Calculated properties

| Compound | Space group | System | Functional | Result |
|---|---|---|---|---|
| TiGeSi (001) | C2/c, No. 15 | 10.9 Å thin film | DFT-PBE | E_surf 1.7 J/m² |
| NbTi₂N₃ (001) | I4/mmm, No. 139 | 12.9 Å thin film | revPBE | workfunction 3.0 eV |